Calculated properties

Rb₂VMnF₆ in Fm3̄m, No. 225, Ti substitutional on vanadium, sublattice concentration 1/4 by PBEsol -> net spin magnetic moment per cell 9 Bohr magnetons, highest spin moment of any atom 4.359 Bohr magnetons
Ba2NbSnO6 in Fm-3m by HSE06 (remark: doubtful: it includes the strain energy of another functional's geometry) -> formation energy referenced to the Pm3̄m phases of BaSnO₃ and BaNbO₃ 75.96 meV per atom